Computed values

1. WMo2S5Te, neutral sulfur vacancy defect (Vac_S) (site 5 of 5) in a sheet, 27-atom cell: DFT-PBEsol (remark: doubtful) EA 4.18 eV
2. HfV2SnS8 (Pm), atomically thin sheet, 2 layers: HSE06+D3(BJ) largest atomic spin magnetic moment 1.141 Bohr magnetons